When chromium on the tantalum site in tantalum disilicide (TaSi2) (space group P6222) is calculated with optB86b-vdW on r²SCAN geometries, the atomic magnetic moment of chromium is 0 Bohr magnetons.
When chromium on the aluminum site in Al1 Mo3 (space group Pm-3n) is calculated with optB86b-vdW on r²SCAN geometries, the atomic magnetic moment of chromium is 0.79 Bohr magnetons.